Computed values

## TiNi2Cu (space group Pmmn)
DFT (r2SCAN) results
spin polarization of the current (negative for minority spin): 0.0 %
minimum directional plasma frequency: 3.10 eV
ω_p (maximum over directions): 4.83 eV
mean ρλ: 11.8 10⁻¹⁶ Ω m²
best-axis ρλ product: 9.1 10⁻¹⁶ Ω m²
ρλ along the worst axis: 21.8 10⁻¹⁶ Ω m²

## YAuSn (space group P63mc)
DFT (r2SCAN) results
spin polarization of the current (negative for minority spin): 0.0 %
minimum directional plasma frequency: 1.01 eV
ω_p (maximum over directions): 1.75 eV
resistivity scaling figure of merit ρ_0 × λ: 115.8 10⁻¹⁶ Ω m²
best-axis ρλ product: 97.3 10⁻¹⁶ Ω m²
ρλ along the worst axis: 187.4 10⁻¹⁶ Ω m²

## Ac3Si3F2 (space group Cmcm)
r²SCAN+rVV10 results
spin polarization of the current (negative for minority spin): 16 %
Fermi velocity (RMS average): 3.90 10⁵ m/s
minimum directional plasma frequency: 0.55 eV
resistivity scaling figure of merit ρ_0 × λ: 41.0 10⁻¹⁶ Ω m²
best-axis ρλ product: 20.9 10⁻¹⁶ Ω m²
ρλ along the worst axis: 519.3 10⁻¹⁶ Ω m²

## BaGe3 (space group P63/mmc)
DFT (r2SCAN) results
spin polarization of the current (negative for minority spin): 0.0 %

## Tc3Fe2RuGe2 (space group P-4m2)
DFT (r2SCAN) results
spin polarization of the current (negative for minority spin): 49 %
minimum directional plasma frequency: 3.97 eV
ω_p (maximum over directions): 4.36 eV
resistivity scaling figure of merit ρ_0 × λ: 11.0 10⁻¹⁶ Ω m²
best-axis ρλ product: 10.5 10⁻¹⁶ Ω m²
ρλ along the worst axis: 12.0 10⁻¹⁶ Ω m²

## Y5RuGa (space group C2)
DFT (r2SCAN) results
spin polarization of the current (negative for minority spin): -14 %
minimum directional plasma frequency: 0.99 eV
ω_p (maximum over directions): 1.31 eV
resistivity scaling figure of merit ρ_0 × λ: 50.9 10⁻¹⁶ Ω m²
best-axis ρλ product: 38.7 10⁻¹⁶ Ω m²
ρλ along the worst axis: 61.0 10⁻¹⁶ Ω m²

## cubic Laves phase LaPt2
DFT (r2SCAN) results
spin polarization of the current (negative for minority spin): 0.0 %
minimum directional plasma frequency: 3.14 eV
ω_p (maximum over directions): 3.14 eV
resistivity scaling figure of merit ρ_0 × λ: 25.5 10⁻¹⁶ Ω m²
best-axis ρλ product: 25.5 10⁻¹⁶ Ω m²
ρλ along the worst axis: 25.5 10⁻¹⁶ Ω m²

## theta-CuAl2 (space group I4/mcm)
r²SCAN+rVV10 results
spin polarization of the current (negative for minority spin): 0.0 %
Fermi velocity (RMS average): 11.30 10⁵ m/s
minimum directional plasma frequency: 8.36 eV
resistivity scaling figure of merit ρ_0 × λ: 7.9 10⁻¹⁶ Ω m²
best-axis ρλ product: 7.0 10⁻¹⁶ Ω m²
ρλ along the worst axis: 8.5 10⁻¹⁶ Ω m²

## Y2PBr2 (space group P-3m1)
DFT (r2SCAN) results
spin polarization of the current (negative for minority spin): 0.0 %
minimum directional plasma frequency: 0.55 eV
ω_p (maximum over directions): 4.15 eV
resistivity scaling figure of merit ρ_0 × λ: 29.4 10⁻¹⁶ Ω m²
best-axis ρλ product: 19.8 10⁻¹⁶ Ω m²
Fermi velocity (RMS average): 6.85 10⁵ m/s

## LaB5C (space group P4mm)
DFT (r2SCAN) results
spin polarization of the current (negative for minority spin): 0.0 %

## K2Mo3As3 (space group P-6m2)
r²SCAN+rVV10 results
spin polarization of the current (negative for minority spin): 0.0 %
Fermi velocity (RMS average): 2.74 10⁵ m/s
minimum directional plasma frequency: 0.71 eV
resistivity scaling figure of merit ρ_0 × λ: 59.7 10⁻¹⁶ Ω m²
best-axis ρλ product: 25.8 10⁻¹⁶ Ω m²
ρλ along the worst axis: 173.9 10⁻¹⁶ Ω m²

## SnSiP (space group P-3m1)
DFT (r2SCAN) results
spin polarization of the current (negative for minority spin): 0.0 %
minimum directional plasma frequency: 1.67 eV
ω_p (maximum over directions): 5.25 eV
resistivity scaling figure of merit ρ_0 × λ: 28.5 10⁻¹⁶ Ω m²
best-axis ρλ product: 21.2 10⁻¹⁶ Ω m²
ρλ along the worst axis: 91.1 10⁻¹⁶ Ω m²

## RhSn4 (space group P3121)
DFT (r2SCAN) results
spin polarization of the current (negative for minority spin): 0.0 %
minimum directional plasma frequency: 1.93 eV
ω_p (maximum over directions): 2.82 eV
resistivity scaling figure of merit ρ_0 × λ: 37.4 10⁻¹⁶ Ω m²
best-axis ρλ product: 25.5 10⁻¹⁶ Ω m²
ρλ along the worst axis: 48.8 10⁻¹⁶ Ω m²

## NaAl5Ge (space group P4/nmm)
r²SCAN+rVV10 results
spin polarization of the current (negative for minority spin): 0.0 %
Fermi velocity (RMS average): 9.94 10⁵ m/s
minimum directional plasma frequency: 1.05 eV
resistivity scaling figure of merit ρ_0 × λ: 12.8 10⁻¹⁶ Ω m²
best-axis ρλ product: 8.6 10⁻¹⁶ Ω m²
ρλ along the worst axis: 354.7 10⁻¹⁶ Ω m²

## LiCaCuZn3 (space group P-6m2)
DFT (r2SCAN) results
spin polarization of the current (negative for minority spin): 0.0 %
minimum directional plasma frequency: 5.36 eV
ω_p (maximum over directions): 6.18 eV
resistivity scaling figure of merit ρ_0 × λ: 11.0 10⁻¹⁶ Ω m²
best-axis ρλ product: 8.8 10⁻¹⁶ Ω m²
ρλ along the worst axis: 12.6 10⁻¹⁶ Ω m²

## Ca3Rh2Ge3 (space group Cmcm)
DFT (PBEsol) results
spin polarization of the current (negative for minority spin): 0.0 %

## MoNiP2 (space group P63/mmc)
DFT (PBEsol) results
spin polarization of the current (negative for minority spin): 0.0 %
maximum-to-median ratio of the three principal plasma frequencies: 1.0

## Li2PdPt (space group Pnma)
r²SCAN+rVV10 results
spin polarization of the current (negative for minority spin): 0.0 %
Fermi velocity (RMS average): 8.59 10⁵ m/s
minimum directional plasma frequency: 3.08 eV
resistivity scaling figure of merit ρ_0 × λ: 10.3 10⁻¹⁶ Ω m²
best-axis ρλ product: 6.7 10⁻¹⁶ Ω m²
ρλ along the worst axis: 39.6 10⁻¹⁶ Ω m²

## ThAsTe (space group I4/mmm)
r²SCAN+rVV10 results
spin polarization of the current (negative for minority spin): 0.0 %

## BaNi2Ge2 (space group Pnma)
DFT (r2SCAN) results
spin polarization of the current (negative for minority spin): 0.0 %

## CuSe2 (space group Pnnm)
DFT (r2SCAN) results
spin polarization of the current (negative for minority spin): 0.0 %

## Na6SnAs (space group P321)
DFT (r2SCAN) results
spin polarization of the current (negative for minority spin): 0.0 %
minimum directional plasma frequency: 0.39 eV
ω_p (maximum over directions): 2.59 eV
resistivity scaling figure of merit ρ_0 × λ: 47.2 10⁻¹⁶ Ω m²
best-axis ρλ product: 32.0 10⁻¹⁶ Ω m²
ρλ along the worst axis: 954.6 10⁻¹⁶ Ω m²

## LiBi (space group Pnma)
r²SCAN+rVV10 results
spin polarization of the current (negative for minority spin): 0.0 %
Fermi velocity (RMS average): 8.54 10⁵ m/s
minimum directional plasma frequency: 2.44 eV
resistivity scaling figure of merit ρ_0 × λ: 16.5 10⁻¹⁶ Ω m²
best-axis ρλ product: 7.3 10⁻¹⁶ Ω m²
ρλ along the worst axis: 50.0 10⁻¹⁶ Ω m²

## NaSr2Sn3 (space group Cmcm)
r²SCAN+rVV10 results
spin polarization of the current (negative for minority spin): 0.0 %
Fermi velocity (RMS average): 5.69 10⁵ m/s
minimum directional plasma frequency: 0.76 eV
resistivity scaling figure of merit ρ_0 × λ: 50.5 10⁻¹⁶ Ω m²
best-axis ρλ product: 22.1 10⁻¹⁶ Ω m²
ρλ along the worst axis: 483.3 10⁻¹⁶ Ω m²

## Zr2SeS2 (space group C2/m)
DFT (r2SCAN) results
spin polarization of the current (negative for minority spin): 0.0 %

## TaSeS (space group P3m1)
DFT (r2SCAN) results
spin polarization of the current (negative for minority spin): 0.0 %
minimum directional plasma frequency: 2.34 eV
ω_p (maximum over directions): 5.43 eV
resistivity scaling figure of merit ρ_0 × λ: 13.8 10⁻¹⁶ Ω m²
best-axis ρλ product: 10.4 10⁻¹⁶ Ω m²
ρλ along the worst axis: 41.1 10⁻¹⁶ Ω m²

## Zr5Rh3 (space group P63/mcm)
DFT (r2SCAN) results
spin polarization of the current (negative for minority spin): 0.0 %
minimum directional plasma frequency: 2.13 eV
ω_p (maximum over directions): 3.71 eV
resistivity scaling figure of merit ρ_0 × λ: 18.3 10⁻¹⁶ Ω m²
best-axis ρλ product: 11.4 10⁻¹⁶ Ω m²
ρλ along the worst axis: 26.3 10⁻¹⁶ Ω m²

## RhPdH4 (space group P4/mmm)
DFT (r2SCAN) results
spin polarization of the current (negative for minority spin): 0.0 %

## MoIn5Se2 (space group P-3m1)
r²SCAN+rVV10 results
spin polarization of the current (negative for minority spin): 0.0 %
Fermi velocity (RMS average): 9.95 10⁵ m/s
minimum directional plasma frequency: 0.63 eV
resistivity scaling figure of merit ρ_0 × λ: 19.2 10⁻¹⁶ Ω m²
best-axis ρλ product: 12.9 10⁻¹⁶ Ω m²
ρλ along the worst axis: 536.8 10⁻¹⁶ Ω m²

## NbVAs (space group Pnma)
DFT (r2SCAN) results
spin polarization of the current (negative for minority spin): 0.0 %
minimum directional plasma frequency: 3.52 eV
ω_p (maximum over directions): 4.15 eV
resistivity scaling figure of merit ρ_0 × λ: 13.6 10⁻¹⁶ Ω m²
best-axis ρλ product: 11.2 10⁻¹⁶ Ω m²
ρλ along the worst axis: 15.8 10⁻¹⁶ Ω m²

## ScAuSi (space group P-6m2)
DFT (r2SCAN) results
spin polarization of the current (negative for minority spin): 0.0 %
minimum directional plasma frequency: 1.19 eV
ω_p (maximum over directions): 1.60 eV
resistivity scaling figure of merit ρ_0 × λ: 111.5 10⁻¹⁶ Ω m²
best-axis ρλ product: 107.5 10⁻¹⁶ Ω m²
ρλ along the worst axis: 120.6 10⁻¹⁶ Ω m²

## FeIr4 (space group I4/mmm)
DFT (r2SCAN) results
spin polarization of the current (negative for minority spin): 0.0 %
minimum directional plasma frequency: 3.67 eV
ω_p (maximum over directions): 6.22 eV
resistivity scaling figure of merit ρ_0 × λ: 8.3 10⁻¹⁶ Ω m²
best-axis ρλ product: 6.7 10⁻¹⁶ Ω m²
ρλ along the worst axis: 15.3 10⁻¹⁶ Ω m²